Computed values

rev-vdW-DF2 run on H2O* → OH* + H* on Rh(111) with 1.3 hfac ligands per nm² preadsorbed, 1.57 nm² cell, hfac: hexafluoroacetylacetonate (remark: not checked against measurements) finished: reaction energy (each species adsorbed separately) = 0.37 eV
optB88-vdW//rev-vdW-DF2 run on CHCHCO(a) → CHCHC(a) + O(a) on the Ir(100) facet (remark: not checked against measurements) finished: reaction energy (each species adsorbed separately) = 0.09 eV
r2SCAN+rVV10 run on amorphous SiO2 with 4.1 OH per nm², reaction O-H* + O-GeH3* → (O)2GeH2* + H2 (later ligand exchange; following O-H* + Ge2H6 → O-GeH3* + GeH4; the grafted Ge is bonded to one O of the surface; GeH3 = germyl), 1.45 nm² cell (remark: not checked against measurements; one patch of a glass that a learned potential made) finished: reaction energy (to the separated products, at the best site found) = 0.09 eV
optB88-vdW//rev-vdW-DF2 run on loss of one H atom from adsorbed CH2NHC to the Co/Si-terminated CoSi2(110) surface, leaving CHNHC* and H* (remark: not checked against measurements) finished: reaction energy (each species adsorbed separately) = 0.13 eV
r2SCAN+rVV10//rev-vdW-DF2 run on splitting of chemisorbed CH2CHCH2 into adsorbed CH2CHCH and a hydrogen adatom on Al-terminated NiAl(100) (remark: not checked against measurements) finished: reaction energy (each species adsorbed separately) = 0.04 eV
RPBE//rev-vdW-DF2 run on dissociation of adsorbed Al(CH3)ClF into adsorbed AlClF and CH3 on the Al-terminated (110) surface of D0₂₃ ZrAl3 (remark: this method puts whole depositions too far uphill) finished: reaction energy (each species adsorbed separately) = 0.30 eV
RPBE//rev-vdW-DF2 run on reaction Al(CH3CH(CH2)CH3)(dmap)* → Al(dmap)* + CH3CH(CH2)CH3* on Al/Cu-terminated θ-CuAl2(101), dmap: 1-dimethylamino-2-propoxide (remark: this method puts whole depositions too far uphill) finished: reaction energy (each species adsorbed separately) = -0.01 eV
r2SCAN+rVV10//rev-vdW-DF2 run on the reaction Ti(C6H6)* → Ti(cyclo[CCHCHCHCHCH])* + H* on Si/Ti-terminated Ti5Si3(0001) (remark: this method puts whole depositions too far uphill; run without spin, with rev-vdW-DF2's change with spin added; the program warned about an electronic state) finished: reaction energy (each species adsorbed separately) = -0.77 eV